thermal atomic layer deposition of Rh on Rh(111) from Rh(acac)(CO)2 and N2H4, with the metal precursor dosed first, doses: 10 Pa for 2 s then 100 Pa for 10 s, with 5 s purges, acac: acetylacetonate by a mean-field microkinetic model on RPBE//rev-vdW-DF2 (worse than guessing on published processes) (remark: this model missed its lab check; the model has no sink for the precursor's carbon, so any that stays limits growth; self-limited growth) => net number of Rh atoms deposited per unit area per cycle at 300 °C 1.6 atoms/nm², net number of Rh atoms deposited per unit area per cycle at 400 °C 2.3 atoms/nm²